Computed values

We ran r²SCAN on LaNiAl9 [P63/mmc] and found that its unsigned quadrupole coupling constant (QCC) of Ni is 1.11 MHz and its maximum nickel nuclear quadrupole resonance (NQR) frequency is 0.556 MHz.

We ran r²SCAN on Y2ScRuGa3Ge2 [Amm2] and found that its unsigned quadrupole coupling constant (QCC) of Ge is 41.9 MHz and its maximum germanium nuclear quadrupole resonance (NQR) frequency is 6.97 MHz.

We ran r²SCAN on CaNbO3 [R3c] and found that its unsigned quadrupole coupling constant (QCC) of Nb is 5.39 MHz, its maximum niobium nuclear quadrupole resonance (NQR) frequency is 0.899 MHz, its electric field gradient V_zz at O is 0.93 ×10²¹ V/m², its EFG asymmetry (O) is 0.85, its unsigned quadrupole coupling constant (QCC) of O is 0.573 MHz and its maximum oxygen nuclear quadrupole resonance (NQR) frequency is 0.155 MHz.

We ran r²SCAN on ScHfRh4Si2 [Amm2] and found that its unsigned quadrupole coupling constant (QCC) of Hf is 889 MHz and its maximum hafnium nuclear quadrupole resonance (NQR) frequency is 173 MHz.